Relaxed structures from a DFT study of the aqueous cleavage of the Si-N bond of Si(NH2)3-NH2 (a cluster model of silicon nitride) by HF2⁻; 4 further explicit waters

They can include metastable forms and fragments. Learned potentials proposed many of the starting structures.

The reactants' complex (2 F, 17 H, 4 N, 4 O and 1 Si atoms, charge -1, singlet), relaxed in B3LYP-D4 in a continuum of water:
28
pbc="F F F"
N 0.025 -1.086 0.55
Si 1.471 0.022 0.481
N 2.867 -0.805 0.001
N 1.544 0.605 2.097
N 1.051 1.149 -0.723
F -2.333 0.232 0.796
F -0.548 -2.395 -1.678
O -1.155 1.471 2.859
O 0.564 -0.506 -3.122
O -2.978 -1.381 -1.285
O -1.787 2.277 -0.732
H 0.101 -1.762 1.319
H -0.88 -0.565 0.701
H 3.475 -1.265 0.675
H 2.976 -1.19 -0.936
H 1.694 -0.081 2.84
H 2.159 1.404 2.266
H 1.776 1.789 -1.045
H 0.142 1.625 -0.688
H -0.123 -1.651 -0.34
H -0.224 1.238 2.645
H -1.669 1.034 2.139
H 0.764 0.122 -2.394
H 0.131 -1.262 -2.644
H -2.095 -1.786 -1.472
H -2.809 -0.784 -0.521
H -2.1 2.052 -1.62
H -2.04 1.498 -0.167

The products' complex (2 F, 17 H, 4 N, 4 O and 1 Si atoms, charge -1, singlet), relaxed in B3LYP-D4 in a continuum of water:
28
pbc="F F F"
N -1.018 1.281 -0.212
Si 0.374 1.643 1.212
N -0.65 2.906 1.796
N 1.533 1.864 -0.088
N 1.057 -3.747 0.948
F 1.562 1.986 2.402
F -0.54 -0.974 -1.91
O -1.048 -1.989 0.465
O 2.031 -0.689 -1.272
O 0.208 0.083 1.79
O -2.357 0.077 -3.442
H -1.922 1.036 0.203
H -0.775 0.503 -0.851
H -0.431 3.392 2.66
H -1.616 3.042 1.517
H 2.395 2.34 0.174
H 1.204 2.254 -0.97
H 1.101 -0.858 -1.563
H 0.818 -4.663 1.334
H 1.582 -3.922 0.087
H -0.901 -1.686 -0.468
H -2.8 0.727 -2.878
H -1.188 2.103 -0.799
H 1.954 0.181 -0.804
H 1.713 -3.315 1.604
H -0.307 -0.592 1.287
H -1.661 -0.33 -2.856
H -0.319 -2.652 0.634

An intermediate (2 F, 17 H, 4 N, 4 O and 1 Si atoms, charge -1, singlet), relaxed in B3LYP-D4 in a continuum of water:
28
pbc="F F F"
N -0.908 0.898 -0.578
Si 0.727 1.265 -0.055
N 2.082 0.767 -1.054
N 0.944 1.945 1.547
N 0.76 -0.572 0.768
F 0.68 2.813 -0.811
F -1.826 -0.967 1.706
O -1.99 -2.866 -0.021
O 1.331 -1.073 -3.096
O -1.521 1.361 2.934
O -1.323 -1.3 -2.254
H -1.156 -0.459 -1.74
H -1.482 0.401 0.107
H 2.587 1.528 -1.506
H 1.539 -0.724 1.414
H 1.187 2.934 1.576
H 1.531 1.445 2.213
H 0.837 -1.294 0.046
H -0.124 -0.772 1.278
H -1.432 1.702 -0.919
H -1.933 -2.149 0.68
H -1.328 -3.525 0.235
H 1.589 -0.397 -2.416
H 0.397 -1.276 -2.862
H -0.694 1.656 2.478
H -1.701 0.48 2.518
H -1.536 -1.947 -1.543
H 2.761 0.127 -0.644

An intermediate (2 F, 17 H, 4 N, 4 O and 1 Si atoms, charge -1, singlet), relaxed in B3LYP-D4 in a continuum of water:
28
pbc="F F F"
N 1.161 -0.784 0.035
Si -0.087 0.079 1.35
N -0.75 0.968 -0.018
N 1.302 0.757 2.176
N -0.719 -1.515 1.721
F -1.202 0.814 2.438
F 1.797 1.255 -1.725
O 0.402 -0.077 -3.5
O 2.36 2.746 0.371
O -2.703 -2.41 -0.106
O -2.014 -0.44 -1.997
H 1.931 -1.3 0.471
H 0.666 -1.453 -0.562
H -0.047 1.316 -0.677
H -1.351 1.747 0.248
H 2.166 0.217 2.204
H 1.122 1.136 3.104
H -0.091 -2.312 1.629
H -1.207 -1.585 2.613
H 1.572 -0.075 -0.608
H -0.455 -0.229 -3.05
H 0.936 0.443 -2.841
H 1.988 2.146 1.064
H 2.181 2.244 -0.467
H -2.577 -1.796 -0.86
H -2.029 -2.091 0.551
H -2.738 0.109 -2.334
H -1.614 0.086 -1.23
